DFT results

Task: estimate the HSE06 result for InTl₂Br₃ (P3̄m1, trigonal).
Answer: calculated minimum direct band gap 1.99 eV